Calculated properties

Task: estimate the DFT (PBEsol) result for the (10-10) surface of RhPt (R-3m) (5.5 Å film).
Answer: electron work function 5.3 eV

Q: What does rSCAN give for the (110) face of calcium hexaboride (CaB₆) (Pm-3m) (t_film = 11.7 Å)?
A: The electron work function is 5.2 eV.
As measured, CaB6 (Pm-3m) has a work function of 2.86 eV (thermionic emitter).

Task: estimate the DFT (PBEsol) result for SnSi₂Ge₃ (P3m1).
Answer: lattice parameter a 4.054 Å and c lattice constant 9.980 Å

Q: What does DFT (PBE) give for the (11-20) face of hcp platinum (t_film = 6.9 Å)?
A: The average DOS within approximately ±0.2 eV of the Fermi level is 1.727 states/eV per atom.

Q: What does DFT-LDA give for a sheet of 1T-PtSe2 (P-3m1) (3 layers)?
A: The electron work function is 4.9 eV.

Q: What does PBE+D3(BJ) give for a neutral Pt interstitial in PtTe2 (P-3m1) (27-atom cell)?
A: The average DOS within approximately ±0.4 eV of the Fermi level is 0.432 states/eV per atom.

Q: What does r2SCAN meta-GGA give for O_N (next to 2 Mg and 3 Ti) in MgTiN₂ (Pnma) (1 out of 16)?
A: The lattice parameter a is 6.055 Å, the unit-cell edge length b is 4.263 Å, the c lattice constant is 7.086 Å, the average distance from the dopant site to its 5 nearest neighbors is 2.118 Å and the relative variation of the volume per atom is -0.073 %.

Task: estimate the PBE+D3(BJ) result for Ti₂NbSnS₈ (P-1).
Answer: enthalpy of formation -1.1 eV atom⁻¹